{"compound": "AuRb2As", "space_group": "No. 63", "method": "r2SCAN meta-GGA", "remark": "doubtful", "mean electronic relative permittivity": 6.040, "long-wavelength refractive index (mean over directions)": 2.458}
{"compound": "ordered Ga0.625In0.375P", "space_group": "No. 156", "method": "r2SCAN+rVV10", "volume [Å³ per atom]": 22}
{"compound": "B2 MnNi", "system": "ε_[111] = +3%, uniaxial", "method": "HISS", "remark": "without LO-TO splitting", "highest zone-center phonon frequency [cm⁻¹]": 262}
{"compound": "Al3Cu2NiScY2", "space_group": "No. 38", "method": "r2SCAN meta-GGA", "electron-phonon coupling constant λ": 0.444, "electrons' mean free path at 300 K [nm]": 4.216}
{"compound": "Rh3Ca2As", "space_group": "No. 166", "system": "-0.5% (0001) biaxial strain", "method": "HSE12s", "calculated band gap [eV]": 0.0}
{"compound": "ZrZn5", "space_group": "P2/m", "method": "PET-OMat-S (machine-learned potential)", "volume [Å³ per atom]": 16}
{"compound": "silicon(IV) sulfide", "space_group": "No. 154", "system": "external pressure of 4.5 GPa", "method": "r2SCAN meta-GGA", "static dielectric constant": 9}
{"compound": "SbSeS", "space_group": "No. 8", "method": "rVV10", "remark": "doubtful", "hole mass (harmonic mean over directions) [m_e]": 0.608}